{"compound": "tetragonal Co₃Ga₂V", "space_group": "No. 123", "system": "(110) face, 5.7 Å thin film", "method": "AM05", "remark": "doubtful: it includes the strain energy of another functional's geometry", "surface energy [J/m²]": 2.30}
{"compound": "K2RuBr6", "space_group": "C2/m", "method": "LC-ωPBE", "remark": "doubtful", "calculated widest gap near the Fermi level [eV]": 7.025}
{"compound": "monoclinic PtS₆Ta₂", "space_group": "No. 12", "method": "SCAN+rVV10", "density of states within about 0.2 eV of the Fermi level [states/eV per atom]": 0.112}
{"compound": "Cs2TcBr6", "space_group": "Fm-3m", "system": "(110) surface, 14.8 Å film", "method": "r2SCAN+SOC", "density of states within about 0.2 eV of the Fermi level [states/eV per atom]": 1.369}
{"compound": "trigonal Ag₂KRbTe₂", "space_group": "No. 164", "method": "HSE06", "calculated widest gap near the Fermi level [eV]": 1.347, "calculated gap between filled and empty levels [eV]": 1.347}
{"compound": "cubic MgSc₂Zn", "space_group": "No. 225", "method": "PET-OMAD-S (machine-learned potential)", "lowest optical phonon at the zone centre (negative if imaginary) [cm⁻¹]": 127.7}
{"compound": "tetragonal KMnTe₂", "space_group": "No. 119", "system": "(100) face, 6.4 Å thin film", "method": "HSE06", "net magnetic moment [μB per atom]": 1.00}
{"compound": "tetragonal Ca₃In₄Mg", "space_group": "No. 123", "system": "(110) face, 13.1 Å thin film", "method": "GGA-PBEsol", "remark": "doubtful: the cell's symmetry or starting geometry may have kept it from a lower structure", "work function [eV]": 3.39}
{"compound": "monoclinic Nb₂PtS₄Se₂", "space_group": "No. 12", "system": "2D sheet, thickness of 2 layers", "method": "SOGGA", "work function [eV]": 5.23}
{"compound": "BrClO₂Sc₂", "system": "Te on the Br site in a sheet, on 1 of 4 sublattice sites", "method": "HSEsol", "remark": "doubtful", "ionization potential [eV]": 6.86}
{"compound": "trigonal AlGeP", "space_group": "No. 156", "system": "(11-20) face, 3.9 Å thin film", "method": "GGA-PBEsol", "ionization potential [eV]": 5.32}
{"compound": "orthorhombic Cu₃SbSe₄", "space_group": "No. 31", "system": "P on the Se site (site 1 of 3), on 1 of 16 sublattice sites", "method": "LDA", "density of states within about 0.4 eV of the Fermi level [states/eV per atom]": 0.384}
{"compound": "tetragonal H₄PtSr₂", "space_group": "No. 139", "system": "neutral native Pt interstitial, supercell size: 35 atoms, reference: pure elements", "method": "PET-OMAD-S (machine-learned potential)", "formation energy [eV]": -0.33}
{"compound": "orthorhombic Pb₂SSe₄Sn₄Te", "space_group": "No. 65", "method": "HSE06", "remark": "doubtful: it includes the strain energy of another functional's geometry", "energy of mixing from PbSn2SSe2 and PbSn2TeSe2 in the I4/mmm structure [meV/atom]": 11.90}
{"compound": "monoclinic B₄FeMn₃", "space_group": "No. 6", "system": "Pt on the Fe site, on 1 of 4 sublattice sites", "method": "r²SCAN", "remark": "doubtful", "substitution energy [eV]": 1.39}
{"compound": "chalcopyrite cadmium germanium arsenide", "space_group": "No. 122", "system": "Cr on the Ge site, on 1 of 8 sublattice sites", "method": "PBEsol+U", "net spin moment of the cell [μB]": 2.015, "largest spin moment on one atom [μB]": 3.327}